Q: What does HSE06 hybrid DFT give for the (100) surface of Fr2WOCl5 (space group I4mm) (14.3 Å film) (remark: doubtful: it includes the strain energy of another functional's geometry)?
A: The specific surface energy is 0.08 J/m².

Q: What does rev-vdW-DF2 give for the (001) face of Ge1 Ru1 Si1 (space group P4/nmm) (10.7 Å thick) (remark: doubtful: it includes the strain energy of another functional's geometry)?
A: The specific surface energy is 1.16 J/m².